Calculations on PtCoW2 [I4/mmm, tetragonal] with r²SCAN yield a wavelength (dip in reflectance) of 520 nm and a reflectance (dip in reflectance) of 55 %.